formula	system	functional	remark	result
aqueous cleavage of the Si-O bond of Si(OSiH3)2(O⁻)-OSiH3 (a cluster model of SiO2 in an alkali) by water	3 additional explicit water molecules, pure water, associative mechanism	r2SCAN-D4/SMD//B3LYP-D4	this method missed its lab check; the change with temperature is unreliable	common logarithm of the transition-state theory (TST) rate per bond per second in pure water at 80 °C 2.3; common logarithm of the transition-state theory (TST) rate per bond per second in pure water at 160 °C 3.9
hydrolytic cleavage of the indium–phosphorus bond of the InP model compound In(OH)$_{2}$(H$_{2}$O)-PH$_{2}$ by H2O in an aqueous medium	neat H₂O, hydrolytic route, 6 added explicit H₂O	LC-ωPBE-D3(BJ)/SMD//B3LYP-D4	this method missed its lab check; the change with temperature is unreliable; the metal has fewer neighbors than in many solids, so may react far more easily than its film; the metal may hold too few waters; ωB97M-V's barriers on metals are below measured ones	common logarithm of the transition-state theory (TST) rate per bond per second in pure water at 80 °C 2.1; common logarithm of the transition-state theory (TST) rate per bond per second in pure water at 160 °C 3.0
oxidation of the Si-Si bond of SiF$_{2}$-Si by H$_{2}$O$_{2}$ with HCl in water, on an edge of a ten-atom silicon cage capped with H as on a (100) face (cluster model)	stepwise oxidation mechanism, with 3 additional explicit waters, etchant as a preformed complex at 1 M	ωB97M-V/C-PCM//B3LYP-D4	this method missed its lab check; the change with temperature is unreliable	lg(k/s⁻¹) per bond from Eyring theory at 80 °C and c(preassociated etchant) = 1 mol/L -2.0
Si-Si bond of the silicon cluster model SiH$_{3}$-SiH$_{3}$ undergoing oxidation by H$_{2}$O$_{2}$ in aqueous solution	stepwise oxidative pathway, 1 M etchant, 4 added explicit waters	r2SCAN-D4/SMD//B3LYP-D4	this method missed its lab check; the change with temperature is unreliable	base-10 logarithm of the per-bond Eyring rate in s⁻¹ at 80 °C and an etchant concentration of 1 mol L⁻¹ -0.9